Calculated properties

formula & space group & case & method & result & measured \\
\hline
Bf-BTi & - & - & r2SCAN & lattice constant a 3.284 Å; lattice constant b 8.478 Å; lattice constant c 3.050 Å; density 4.590 g/cm³; mean distance to the nearest neighbour 2.087 Å & BTi (Pnma): density 4.5 g/cm³ \\
ordered AlAs₀.₅Sb₀.₅ & R3m & +1% uniaxial strain along [0001] & r2SCAN & lattice constant a 4.184 Å; lattice constant c 20.80 Å; density 3.960 g/cm³; mean distance to the nearest neighbour 2.526 Å; shortest distance from Sb to its first shell of neighbours 2.619 Å; longest distance from Sb to its first shell of neighbours 2.683 Å & - \\